1. Ga vacancy near the interface of Al2O3 on GaN(0001), 4.2 Å into the GaN from interface 2 (N-face (000-1) GaN against Al2O3), site bonded to 4 N: r²SCAN (remark: one site in one model; a metastable level in HSE06; the defect moves or rebonds away from this site; includes a wider rearrangement of the stack; not converged with the cell's size; the same calculation in HSE06 missed its lab check) transition level above valence band of GaN (+3/+2) 0.68 eV
2. silicon dangling bond back-bonded to three nitrogen atoms near the interface of Si3N4 on polar GaN faces, a-Si3N4/GaN(000-1) N-face, interface 2, 1.0 Å into the a-Si3N4: TASK (remark: one site in one model; the same calculation in HSE06 missed its lab check) transition level above valence band of GaN (+1/0) 2.65 eV, transition level above valence band of GaN (0/-1) 3.09 eV
3. V_N near the SiO2/GaN(1-100) interface, distance from interface 2 into GaN = 6.2 Å, 4 bonds to Ga: HISS (remark: one site in one model; the same calculation in HSE06 missed its lab check) transition level above valence band of GaN (+3/+1) 0.73 eV, transition level above valence band of GaN (+1/0) 3.51 eV, transition level above valence band of GaN (0/-1) 3.63 eV